orthorhombic dipotassium peroxide (space group No. 64), uniaxial strain ε = +1.5% along [100] by PET-MAD-S 1.6+D3(BJ) (machine-learned potential) → energy difference ΔE with respect to the unstrained lattice 0.728 meV/atom, uniaxial normal stress (compression negative) 0.858 GPa